r2SCAN+D4 run on LaAgOSe in P4/nmm, (100) slab, 6.1 Å slab finished: specific surface energy = 1.07 J/m2
rSCAN run on YSeO3F in P21/c, (001) slab, 10.6 Å slab (remark: doubtful: it includes the strain energy of another functional's geometry) finished: specific surface energy = 0.61 J/m2
GAM run on Ag2Zn3Ga2 in C2/m, (001) slab, 13.0 Å slab (remark: doubtful: it includes the strain energy of another functional's geometry) finished: specific surface energy = 0.63 J/m2
DFT (LDA) run on YRhGa in Pnma, (010) slab, 4.3 Å slab (remark: doubtful: it includes the strain energy of another functional's geometry) finished: specific surface energy = 1.68 J/m2
DFT (LDA) run on MgHf2In3 in P4/mmm, (110) slab, 4.4 Å slab (remark: doubtful: it includes the strain energy of another functional's geometry) finished: specific surface energy = 1.30 J/m2
DFT-r2SCAN run on potassium hexabromoiridate (K2IrBr6) in C2/m, (001) slab, 17.8 Å slab finished: specific surface energy = 0.09 J/m2
DFT-r2SCAN run on Ge2Bi2Se5 in Cm, (010) slab, 8.6 Å slab finished: specific surface energy = 0.22 J/m2
PBEsol+D3 run on RbMgSbBr6 in P312, (11-20) slab, 10.6 Å slab (remark: doubtful: it includes the strain energy of another functional's geometry) finished: specific surface energy = 0.32 J/m2
DFT-r2SCAN run on HfTa4Ir5 in P4/mmm, (110) slab, 8.1 Å slab finished: specific surface energy = 2.83 J/m2
BEEF-vdW run on ScIrGa2 in P21/m, (001) slab, 4.8 Å slab (remark: doubtful: it includes the strain energy of another functional's geometry) finished: specific surface energy = 1.21 J/m2
WC run on TiMo3 in Cmmm, (010) slab, 6.7 Å slab (remark: doubtful: it includes the strain energy of another functional's geometry) finished: specific surface energy = 2.87 J/m2
r2SCAN+SOC run on AuAg4 in I4/mmm, (110) slab, 6.1 Å slab (remark: doubtful: it includes the strain energy of another functional's geometry) finished: specific surface energy = 1.06 J/m2
vdW-DF-cx run on CaLa2Zn in Immm, (010) slab, 10.8 Å slab (remark: doubtful: it includes the strain energy of another functional's geometry) finished: specific surface energy = 0.97 J/m2
HISS+SOC run on AuBi in Fm-3m, (110) slab, 14.4 Å slab (remark: doubtful: it includes the strain energy of another functional's geometry) finished: specific surface energy = 0.43 J/m2
DFT-HSE06 run on Y3RhPd2Sn3 in P-62m, (10-10) surface, 13.0 Å film (remark: doubtful: it includes the strain energy of another functional's geometry) finished: specific surface energy = 1.34 J/m2
r2SCAN+SOC run on BaAg3In in I4mm, (100) surface, 7.5 Å film (remark: doubtful: it includes the strain energy of another functional's geometry) finished: specific surface energy = 0.69 J/m2